First-principles data

Sc2InAlN4 (Pm), +1.5% biaxial strain in the (010) plane, other dimensions held by G0W0+BSE → index of refraction at 589 nm (excitons included) 2.645
Cs2S2O5 (P1) by DFT (PBEsol) → E_form -1.62 eV/atom [measured: Cs2S2O5 (phase not stated): formation enthalpy = -1521 kJ/mol (298 K)]
CdCaSi (P4/nmm, no. 129) by PET-OMAD-S (machine-learned potential) → cell volume per atom 22.4 Å³ per atom
InSc2MgN (P4/mmm, no. 123) by HSE06 hybrid DFT → E_form -1.01 eV/atom
lutetium titanate (C2/m, no. 12) by r2SCAN meta-GGA → calculated minimum direct band gap 4.218 eV
TiSnTeSSe2 (P1) by MACE-MPA-0 (machine-learned potential) → maximum zone-centre vibrational frequency of the computational cell 351.3 cm^-1, formation energy referenced to the C2 phases of TiSnS2Se2 and TiSnTe2Se2 -4.456 meV/atom
InAgSeTe (I212121, no. 24) by DFT (PBEsol) → polycrystalline shear modulus in the Voigt-Reuss-Hill approximation 14.09 GPa, E_Hill 38.51 GPa, VRH Poisson's ratio 0.367, polycrystalline P-wave velocity 3.362 km/s, vt (polycrystal) 1.542 km/s, Debye temperature ΘD from the average sound velocity 166.3 K
CaB2SiO6 (R-3, no. 148) by HSE06 hybrid DFT → calculated energy gap 7.90 eV
NiCoFe4B4 (C2/m, no. 12) by r2SCAN+rVV10 → magnetic moment per atom 1.17 μB per atom
AuBaH3 (R3m, no. 160) by r2SCAN+rVV10 → electron band mass 0.31 m0
PdLaCa (Cmcm, no. 63) by SevenNet-l3i5 (machine-learned potential) (remark: without LO-TO splitting) → top zone-centre optical mode 154 cm^-1
Bi4As2Se3S (Cm, no. 8) by r2SCAN meta-GGA → cell volume per atom 28.3 Å³ per atom
Al3Ir3Zr2HfMg3 (Imm2, no. 44) by HSE06 hybrid DFT → average bond length from Hf to its 8 closest atoms 2.767 Å
PtMgO3 (Cmcm, no. 63) by r2SCAN+D3(BJ) → cell volume per atom 10.0 Å³ per atom
Ti3AsN2 (P63/mmc, no. 194) by r2SCAN meta-GGA → basal-plane ρe-ph at room temperature 50.98 μΩ-cm, 300 K lattice-scattering resistivity along c 36.38 μΩ-cm, e-ph coupling constant 0.896, electron mean free path (EMFP) at room temperature 2.571 nm
AgNCO (P21/m, no. 11), +2% biaxial strain in the (001) plane by DFT-LDA → calculated minimum direct band gap 3.343 eV
AlNaS2 (R-3m, no. 166) by r2SCAN+D4 → electron band mass 0.28 m0
ordered Hg0.2Cd0.8Se (R3m, no. 160) by r2SCAN+D4 → calculated minimum direct band gap 0.512 eV
MgVPO2F8 (Cm) by rVV10 (remark: without LO-TO splitting) → top zone-centre optical mode 1295 cm^-1
SnZrHfC (P63mc, no. 186) by HSE06 hybrid DFT → average DOS within approximately ±0.2 eV of the Fermi level 0.297 states/eV per atom
CZTSe (I-42m, no. 121), -2% biaxial strain in the (110) plane by r2SCAN meta-GGA → relative change in the (110) interplanar spacing 1.689 %
In3Hg2CdSb3Se3 (Cm, no. 8) by DFT-LDA (remark: doubtful: it includes the strain energy of another functional's geometry) → E_form -0.18 eV/atom
silver thiophosphate (Pmn21, no. 31), -0.5% biaxial strain in the (100) plane by DFT (PBEsol) → E_strain 0.283 meV/atom, average of the two in-plane principal stresses (tension taken as positive) -0.439 GPa
NbHf2ZrN4 (P4/mmm, no. 123) by r2SCAN meta-GGA → average DOS within approximately ±0.2 eV of the Fermi level 0.341 states/eV per atom